Computed values

## clean β-Si3N4(0001) slab, N atom (bonded to 2 C and Hf, and to Si of the surface; one of 3 alike) of intact adsorbed Hf(NEtMe)4, coverage 0.67 per nm²
HSE06 ΔSCF on r2SCAN+rVV10 geometries results
remark: its lab check passed, but had no case like this; the surface is metastable, as it has a lower form; partly dissociated, with a bond stretched by over 18%
core-level N 1s binding energy (from the vacuum level of the adsorbate-free surface, calibrated to one measured line): 404.60 eV
core-level N 1s binding-energy shift (relative to the substrate's own line): 1.94 eV

## OH-terminated bixbyite In2O3(111) with a bridging OH density of 3.4 nm⁻², N atom (in C4H13N2Si; bonded to 2 C and Si) of the adsorbed product of the step O-H* + SiH(NMe2)3 → O-SiH(NMe2)2* + HNMe2, coverage 0.56 per nm²
HSE06 ΔSCF on r2SCAN+rVV10 geometries results
remark: its lab check passed, but had no case like this; the product may have lower forms
core-level N 1s binding energy (from the vacuum level of the adsorbate-free surface, calibrated to one measured line): 403.23 eV

## bare Cu(100), N atom (bonded to N, and to 2 Cu of the surface) of intact adsorbed N2O, coverage 0.99 per nm²
RPBE ΔSCF on r2SCAN+rVV10 geometries results
remark: at best metastable, as a reacted form is lower
core-level N 1s binding energy (from the Fermi level, calibrated to one measured line): 397.32 eV

## pristine iridium (111) substrate, N atom (bonded to 2 C and Ta, and to Ir of the surface; one of 2 alike) of intact adsorbed Ta(NtBu)(NEt2)3, coverage 0.63 per nm²
PBEsol ΔSCF on r2SCAN+rVV10 geometries results
remark: its lab check passed, but had no case like this
core-level N 1s binding energy (from the Fermi level, calibrated to one measured line): 398.22 eV

## (001)-oriented monoclinic HfO2 after surface hydroxylation (7.6 × 10¹⁴ OH/cm² in bridging sites), N atom (bonded to 2 H and N, and to Hf of the surface; donating an H bond to O) of intact adsorbed N2H4, coverage 0.95 per nm²
r2SCAN ΔSCF on r2SCAN+rVV10 geometries results
remark: its lab check passed, but had no case like this
core-level N 1s binding energy (from the vacuum level of the adsorbate-free surface, calibrated to one measured line): 405.74 eV

## α-cristobalite SiO2 (101) with silanol number αOH = 4.9 nm⁻² (single silanols), N atom (in C4H12NO3Si; bonded to 2 C and Si; accepting an H bond from O) of the adsorbed product of the step O-SiMe2(NMe2)* + O3 → O-SiMe(NMe2)(OOOMe)* (earlier: SiMe2(NMe2)2 binds at O-H and loses NMe2 as HNMe2), coverage 0.61 per nm²
PBEsol ΔSCF on r2SCAN+rVV10 geometries results
remark: its lab check passed, but had no case like this; the product may have lower forms
core-level N 1s binding energy (from the vacuum level of the adsorbate-free surface, calibrated to one measured line): 404.65 eV

## AlN(0001) with OH (θ = 3/4) and H2O (θ = 1/4) coadsorbed on separate top-layer Al atoms, N atom (bonded to 2 C and Hf) of intact adsorbed Hf(NMe2)4, coverage 1.00 per nm²
r2SCAN ΔSCF on r2SCAN+rVV10 geometries results
remark: its lab check passed, but had no case like this; the slab has an unscreened polarization field; the surface is metastable, as it has a lower form; the slab's own field lowers the top's lines by roughly 0.55 eV against the substrate's; at best metastable, as a reacted form is lower
core-level N 1s binding energy (from the vacuum level of the adsorbate-free surface, calibrated to one measured line): 402.06 eV
core-level N 1s binding-energy shift (relative to the substrate's own line): 0.27 eV
initial-state part of the N 1s shift (relative to the substrate's own line): -0.31 eV

## a-SiO2/a-InGaZnO4 stack (model 2), added N atom (bonded to 1 O at 1.50 Å, 1 Si at 1.74 Å and 1 In at 2.12 Å; 1.6 Å into the amorphous SiO2 from the interface) at an O vacancy with added N (charge +1; 1.6 Å into the amorphous SiO2 from the interface) in a stack
r2SCAN ΔSCF on HSE06 geometries results
remark: atoms' shifts narrowly missed their lab check; one small model of the interface; a final state kept from drawing electrons into an empty level
core-level N 1s binding energy (from the valence band maximum of amorphous InGaZnO4, calibrated to one measured line): 397.66 eV

## hydroxylated α-Al2O3(0001) surface with 15.3 bridging OH groups per nm², N atom (in a molecule with no bond to the surface; bonded to 2 C and Ta; N-C 1.44 to 1.45 Å, N-Ta 2.03 Å; one of 4 alike) of intact adsorbed Ta(NMe2)5, coverage 0.73 per nm²
HSE06 ΔSCF on r2SCAN+rVV10 geometries results
remark: its lab check passed, but had no case like this
core-level N 1s binding energy (from the vacuum level of the adsorbate-free surface, calibrated to one measured line): 402.05 eV

## bare InAs(110), N atom (in H3N2; bonded to H and N, and to In of the surface) of the adsorbed product of the step N2H4 → NHNH2* + H* (N2H4 dissociates at a bond to H), coverage 0.64 per nm²
PBEsol ΔSCF on r2SCAN+rVV10 geometries results
remark: its lab check passed, but had no case like this; the product may have lower forms
core-level N 1s binding energy (from the vacuum level of the adsorbate-free surface, calibrated to one measured line): 402.62 eV

## Ru(0001) slab with an ordered (2×2) overlayer of O adatoms in threefold hcp positions (¼ monolayer), N atom (bonded to C and Mo) of intact adsorbed Mo(NtBu)2(NMe2)2, coverage 0.57 per nm²
PBEsol ΔSCF on r2SCAN+rVV10 geometries results
remark: its lab check passed, but had no case like this
core-level N 1s binding energy (from the Fermi level, calibrated to one measured line): 397.37 eV

## pristine rhodium (111) substrate, N atom (bonded to 2 C and Hf, and to Rh of the surface; one of 2 alike) of intact adsorbed HfCp(NMe2)3, coverage 1.01 per nm²
RPBE ΔSCF on r2SCAN+rVV10 geometries results
remark: its lab check passed, but had no case like this; partly dissociated, with a bond stretched by over 18%
core-level N 1s binding energy (from the Fermi level, calibrated to one measured line): 398.65 eV

## Si0.5Ge0.5(100)-(2×1), with one Cl on each dimer atom, N atom (in H8NSi3; bonded to 3 Si) of reacted trisilylamine (split into ClH8NSi3 (with Cl from the slab, with no bond to the surface) and H (on Ge)), coverage 0.82 per nm²
PBEsol ΔSCF on r2SCAN+rVV10 geometries results
remark: its lab check passed, but had no case like this; one random arrangement of the alloy; other products may be lower
core-level N 1s binding energy (from the vacuum level of the adsorbate-free surface, calibrated to one measured line): 403.33 eV

## hydroxyl-covered β-Ga2O3(010) slab with 5.8 terminal and 5.8 bridging OH per nm² of surface, N atom (in C4H12N2Sn; bonded to 2 C and Sn; one of 2 alike) of the adsorbed product of the step O-H* + O-Sn(NMe2)3* → (O)2Sn(NMe2)2* + HNMe2 (earlier: Sn(NMe2)4 binds at O-H and loses NMe2 as HNMe2), coverage 0.73 per nm²
r2SCAN ΔSCF on r2SCAN+rVV10 geometries results
remark: its lab check passed, but had no case like this; the product may have lower forms
core-level N 1s binding energy (from the vacuum level of the adsorbate-free surface, calibrated to one measured line): 402.37 eV

## hydroxylated wurtzite ZnO(10-10) with 3.0 on-top OH, 3.0 μ-OH and 3.0 H2O per square nanometre, N atom (in C6H18N3Sn; bonded to 2 C and Sn; accepting an H bond from O) of the adsorbed product of the step O-H* + Sn(NMe2)4 → O-Sn(NMe2)3* + HNMe2, coverage 0.75 per nm²
r2SCAN ΔSCF on r2SCAN+rVV10 geometries results
remark: its lab check passed, but had no case like this; the product may have lower forms
core-level N 1s binding energy (from the vacuum level of the adsorbate-free surface, calibrated to one measured line): 403.01 eV

## clean (110) face of TiO2 in the rutile structure, N atom (in NH2; bonded to 2 H, and to Ti of the surface; accepting an H bond from O) of the adsorbed product of the step NH3 → NH2* + H* (NH3 dissociates at a bond to H), coverage 0.87 per nm²
r2SCAN ΔSCF on r2SCAN+rVV10 geometries results
remark: the product may have lower forms
core-level N 1s binding energy (from the vacuum level of the adsorbate-free surface, calibrated to one measured line): 403.52 eV

## Cu2O(111) (clean surface), N atom (in C6H16NSi; bonded to 2 C and Si, and to Cu of the surface) of reacted SiH3(NiPr2) (split into C6H16NSi (on Cu and O) and H (on Cu)), coverage 0.81 per nm²
r2SCAN ΔSCF on r2SCAN+rVV10 geometries results
remark: its lab check passed, but had no case like this; another termination may be more stable; the surface is metastable, as it has a lower form; includes a rearrangement of the slab; other products may be lower
core-level N 1s binding energy (from the vacuum level of the adsorbate-free surface, calibrated to one measured line): 404.58 eV

## TiN(100) (clean surface), N atom (in C10H24N3W; bonded to C and W, and to Ti of the surface) of the adsorbed product of the step W(NtBu)2(NMe2)2 → W(NtBu)2(NMe2)* + NMe2*, coverage 0.86 per nm²
RPBE ΔSCF on r2SCAN+rVV10 geometries results
remark: its lab check passed, but had no case like this; the product may have lower forms
core-level N 1s binding energy (from the Fermi level, calibrated to one measured line): 397.48 eV
core-level N 1s binding-energy shift (relative to the substrate's own line): 0.26 eV

## amorphous HfO2 on amorphous In2O3, added N atom (bonded to 1 In at 2.07 Å and 3 Hf at 2.12 to 2.23 Å; 1.6 Å into the amorphous HfO2 from the interface) at an O vacancy with 2 N in place of 2 O beside it (charge +6; 1.3 Å into the amorphous In2O3 from the interface) in a stack
r2SCAN ΔSCF on HSE06 geometries results
remark: atoms' shifts narrowly missed their lab check; one small model of the interface; includes a wider rearrangement of the stack; an unsure alignment; atoms move off their sites
core-level N 1s binding energy (from the valence band maximum of amorphous In2O3, calibrated to one measured line): 394.58 eV

## amorphous InGaZnO4 surface with OH at an areal density of 6.9 nm⁻², N atom (in C4H12N2Sn; bonded to 2 C and Sn; one of 2 alike) of the adsorbed product of the step O-H* + O-Sn(NMe2)3* → (O)2Sn(NMe2)2* + HNMe2 (earlier: Sn(NMe2)4 binds at O-H and loses NMe2 as HNMe2), coverage 0.86 per nm²
PBEsol ΔSCF on r2SCAN+rVV10 geometries results
remark: its lab check passed, but had no case like this; one small patch, and a learned potential made the glass; the surface is metastable, as it has a lower form; the product may have lower forms
core-level N 1s binding energy (from the vacuum level of the adsorbate-free surface, calibrated to one measured line): 402.54 eV

## amorphous Ta2O5 surface with OH at an areal density of 4.7 nm⁻², N atom (in C8H19N2Ta; bonded to C and Ta) of the adsorbed product of the step O-H* + O-Ta(NtBu)(NEt2)2* → (O)2Ta(NtBu)(NEt2)* + HNEt2 (earlier: Ta(NtBu)(NEt2)3 binds at O-H and loses NEt2 as HNEt2), coverage 0.79 per nm²
PBEsol ΔSCF on r2SCAN+rVV10 geometries results
remark: its lab check passed, but had no case like this; one small patch, and a learned potential made the glass; the surface is metastable, as it has a lower form; the product may have lower forms
core-level N 1s binding energy (from the vacuum level of the adsorbate-free surface, calibrated to one measured line): 401.22 eV

## (010)-oriented monoclinic HfO2 between two (001)-oriented TiN electrodes, N atom (bonded to 5 Ti at 2.09 to 2.21 Å and 1 Hf at 2.16 Å; 3.0 Å from the defect's centre; in the electrode's outer plane) at F on N's site (in the electrode's outer plane) in a stack
LAK ΔSCF on r2SCAN geometries results
remark: atoms' shifts narrowly missed their lab check; one small model of the interface; the stack has a lower, rebuilt form
core-level N 1s binding energy (from the Fermi level, calibrated to one measured line): 397.34 eV
core-level N 1s binding-energy shift (relative to the mean line inside the electrode without the defect): 0.37 eV

## half-monolayer (2×1) phase of O in triply coordinated sites on Mo(110), N atom (in C9H24HfN3; bonded to 2 C and Hf; one of 2 alike) of reacted Hf(NEtMe)4 (split into C9H24HfN3 (on Mo and O) and C3H8N (on Mo)), coverage 0.55 per nm²
r2SCAN ΔSCF on r2SCAN+rVV10 geometries results
remark: its lab check passed, but had no case like this; other products may be lower
core-level N 1s binding energy (from the Fermi level, calibrated to one measured line): 397.80 eV

## clean c-TaN(100) with a distorted structure, N atom (bonded to H and 2 C, and to Ta of the surface) of intact adsorbed HNMe2, coverage 0.65 per nm²
r2SCAN ΔSCF on r2SCAN+rVV10 geometries results
remark: its lab check passed, but had no case like this; the thin slab distorts; the surface is metastable, as it has a lower form; the slab is probably too thin, so it may be 0.4 eV off
core-level N 1s binding energy (from the Fermi level, calibrated to one measured line): 401.19 eV
core-level N 1s binding-energy shift (relative to the substrate's own line): 2.77 eV
initial-state part of the N 1s shift (relative to the substrate's own line): 0.92 eV
final-state (screening) part of the N 1s shift (relative to the substrate's own line): 1.85 eV

## Si(100)-(2×1), with one F on each dimer atom, N atom (bonded to 2 C and Zr, and to Si of the surface) of intact adsorbed Zr(NMe2)4, coverage 0.85 per nm²
PBEsol ΔSCF on r2SCAN+rVV10 geometries results
remark: its lab check passed, but had no case like this; at best metastable, as a reacted form is lower
core-level N 1s binding energy (from the vacuum level of the adsorbate-free surface, calibrated to one measured line): 405.06 eV

## GaN(10-10) (clean surface), surface N atom (bonded to 3 Ga, and to F of the adsorbate; 0.1 Å below the adsorbate-free surface's top heavy atom) beside reacted SF6 (split into F3S (on N), F (on N) and 2 × F (on Ga)), coverage 1.01 per nm²
PBEsol ΔSCF on r2SCAN+rVV10 geometries results
remark: its lab check passed, but had no case like this; other products may be lower; less sure, as electrons probably drifted into a level that the hole pulls down
core-level N 1s binding energy (from the vacuum level of the adsorbate-free surface, calibrated to one measured line): 404.56 eV
core-level N 1s binding-energy shift (relative to the substrate's own line): 2.48 eV

## TiN(001)/a-Ta2O5/TiN(001) stack with 5.2 extra O atoms per nm², N atom (bonded to 4 Ti at 2.08 to 2.17 Å and 1 Al at 2.09 Å; bonded to the added Al; in the electrode's outer plane) at Al on Ti's site (0.3 Å outside the electrode's outer plane) in a stack
LAK ΔSCF on r2SCAN geometries results
remark: atoms' shifts narrowly missed their lab check; one small model of the interface
core-level N 1s binding energy (from the Fermi level, calibrated to one measured line): 396.18 eV
core-level N 1s binding-energy shift (relative to the mean line inside the electrode without the defect): -1.03 eV

## amorphous Al2O3 on an amorphous InGaZn4O7 substrate, added N atom (bonded to 1 Zn at 1.93 Å, 1 Ga at 1.94 Å and 2 Al at 1.95 to 2.03 Å; 1.2 Å into the amorphous Al2O3 from the interface) at an O vacancy with 2 N in place of 2 O beside it (charge 0; 1.3 Å into the amorphous Al2O3 from the interface) in a stack
HSE06 ΔSCF results
remark: atoms' shifts narrowly missed their lab check; one small model of the interface; includes a wider rearrangement of the stack; atoms move off their sites
core-level N 1s binding energy (on a scale that puts the mean O 1s line of the amorphous Al2O3 at 531 eV, calibrated to one measured line of each element): 396.63 eV

## bare CoSi2(111), ending in a Si-Co-Si trilayer, N atom (bonded to H and 2 C, and to Si of the surface) of intact adsorbed HNEtMe, coverage 0.91 per nm²
r2SCAN ΔSCF on r2SCAN+rVV10 geometries results
remark: its lab check passed, but had no case like this
core-level N 1s binding energy (from the Fermi level, calibrated to one measured line): 400.60 eV